Simulation summary

crystal & symmetry & functional & result \\
\hline
Mg-Co-Ir-Al compound MgCoIrAl & F-43m, No. 216 & r²SCAN & net magnetic moment 0.00 μB/atom \\
FePdPt2O6 & Cmmm & r2SCAN+U & largest spin moment within a sphere 3.54 μB \\
calcium palladium phosphide Ca5Pd6P6 & Pmma, No. 51 & r²SCAN & shear modulus 43.5 GPa; Young's modulus 114 GPa; Poisson ratio 0.31; density 5.32 g/cm³; hydrostatic bulk modulus 92.7 GPa; universal anisotropy index 0.33 \\
SrTaO2N & C2221 & r²SCAN & electron density of states mass 1.5 m_e; effective density of conduction states at 300 K 4.8e+19 per cm³; distance to the next conduction band 0.01 eV; hole mass 1.2 m_e; hole density of states mass 3.2 m_e; effective density of valence states at 300 K 1.4e+20 per cm³ \\